Formula & Symmetry & Case & Method & Remark & Result \\
\hline
Ni$_{7}$Pt & Fm-3m & - & DFT (r2SCAN) & - & shear elastic modulus 98 GPa; Young's modulus of elasticity 255 GPa \\
AgCd$_{30}$CmTe$_{24}$S$_{8}$ & Cm & - & hybrid DFT (HSE06) & - & computed VBM–CBM gap 1.31 eV \\
La$_{2}$Cu$_{3}$O$_{2}$ & P-3m1 & - & DFT (r2SCAN) & - & volume per atom 17.5 Å^3/atom \\
GdZn$_{3}$N$_{16}$H$_{32}$SeCl$_{7}$ & Pm & - & r²SCAN+rVV10 & the magnetic order is undecided & largest site-resolved magnetic moment 6.93 μ_B; net magnetization 0.14 T; lowest energy among non-FM spin configurations, referenced to FM 0.0 meV per magnetic atom \\
Ag$_{8}$HgV$_{7}$F$_{48}$ & P2$_{1}$/m & - & DFT (r2SCAN) & the magnetic order is undecided & largest site-resolved magnetic moment 0.47 μ_B; net magnetization 0.01 T \\
WMoO$_{6}$ & P-1 & - & r²SCAN+U+rVV10 & - & density 6.17 g/cm³; ΔE vs. competing phases 6 meV/atom \\
ZnC$_{2}$O$_{4}$·2H$_{2}$O & C2/c & - & r²SCAN+rVV10 & - & total magnetic moment per atom 0.00 μ_B/atom \\
CsCaAu2As2 & P-3m1 & - & DFT (r2SCAN) & - & bulk modulus B 49 GPa \\
CaHf(CN$_{2}$)$_{3}$ & R3c & - & hybrid DFT (HSE06) & - & total magnetic moment per atom 0.00 μ_B/atom \\
Cs$_{2}$CrO$_{4}$ & Pnma & - & r²SCANh & - & computed VBM–CBM gap 4.42 eV \\
Yb$_{4}$Ta$_{6}$C$_{9}$ & P2/m & He$_{i}$ center & DFT (r2SCAN) & - & He binding energy (one added atom) -1.24 eV; volume change on inserting one He atom 3.2 Å3; change in total magnetic moment of the cell on adding one He atom 0.17 μ_B \\
LiVO2(OH)2 & P1 & (221) surface & r²SCAN+rVV10 & - & E$_{surf}$ 0.39 J m-2 \\
InCrO3 & Pnma & (121) surface & RPBE & - & ΔE$_{ads}$ of undissociated CO$_{2}$ at the RPBE level -0.08 eV \\
VRu$_{3}$Ir$_{2}$ & Cmcm & - & r²SCAN, from the Fermi surface & - & mean plasma frequency 4.46 eV \\
HgAl$_{2}$O$_{4}$(100) & Fd-3m & - & DFT (r2SCAN) & may be polar & E$_{surf}$ 1.31 J m-2 \\
Sc2CoGa & P4/mmm & (102) surface & DFT (r2SCAN) & - & work function 3.75 eV \\
Na$_{4}$NiGe$_{4}$O$_{6}$ & F-43m & - & DFT (r2SCAN) & - & shear elastic modulus 13 GPa; Young's modulus of elasticity 37 GPa \\
Na4CuCl5 & C2/m & - & DFT (r2SCAN) & - & shear elastic modulus 13 GPa; Young's modulus of elasticity 32 GPa \\
YZr$_{3}$N$_{4}$ & P6$_{3}$mc & - & DFT (r2SCAN) & - & shear elastic modulus 150 GPa; Young's modulus of elasticity 371 GPa \\
LiC$_{5}$ & Cmmm & - & DFT (r2SCAN) & - & density 2.24 g/cm³; ΔE vs. competing phases 17 meV/atom; atomization energy per atom 6.62 eV atom⁻¹; total DOS at the Fermi energy 0.16 per eV per atom \\
Sc$_{5}$Hf$_{2}$Ta$_{3}$Os$_{10}$ & Immm & - & DFT (r2SCAN) & - & total magnetic moment per atom 0.00 μ_B/atom \\
RhVO$_{4}$ & Cmcm & - & r²SCAN+U & - & volume per atom 12.0 Å^3/atom \\
Sc$_{2}$Cr$_{3}$O$_{12}$(01-12) & R-3 & - & HSE06, as a correction to r²SCAN+rVV10 & - & E$_{vac}$ − E$_{VBM}$ (HSE06) 9.25 eV; electron affinity χ of the lowest-energy surface calculated with HSE06 5.50 eV \\
Na$_{4}$PtHf$_{4}$N$_{6}$ & P2/m & - & DFT (r2SCAN) & - & shear elastic modulus 48 GPa; Young's modulus of elasticity 125 GPa \\